Calculated properties

PBE0-D3(BJ)/SMD//B3LYP-D4 run on the aqueous cleavage of the Y-O bond of Y(OH)2(H2O)-OY(OH)2(H2O) (a cluster model of Y2O3) by HF with H3O⁺, 3 further explicit waters, etchant at 1 mol/L, its parts already together, a path on which the metal first binds the new group (remark: this method missed its lab check; includes the metal's uptake of water; the metal may hold too few waters; forms with a further bridge, which can be much lower, were left out) finished: relative free energy of the pre-cleavage intermediate carrying a new non-aqua ligand on the metal (25 °C, sum of isolated reactants set to zero) = -192.4 kJ mol⁻¹, G(TS2) − G(separated reactants) for the Y–O bond-breaking step at 25 °C = -149.8 kJ mol⁻¹, free energy of the product complex with respect to the isolated reactants at 25 °C = -171.5 kJ mol⁻¹